RPBE//rev-vdW-DF2 predicts that SiF2 adsorbed on the Si-terminated Mo5Si3(110) surface (remark: the same calculation in rev-vdW-DF2 missed its lab check on binding energies) has a free energy of adsorption with harmonic vibrational contributions at 200 °C and 10 Pa of -0.47 eV, a free energy of adsorption with harmonic vibrational contributions at 300 °C and 10 Pa of -0.21 eV and a free energy of adsorption with harmonic vibrational contributions at 400 °C and 10 Pa of 0.03 eV.